NV⁻ in 3C-SiC with cap Ge at (+1, +1, 0)% strain, 0.7% ¹³C and 1.8% ²⁹Si by VASP (PBE) and PyCCE => nuclear memories per centre 0.240, Ramsey time T2* 4.15 µs, Hahn-echo time T2 2.66 ms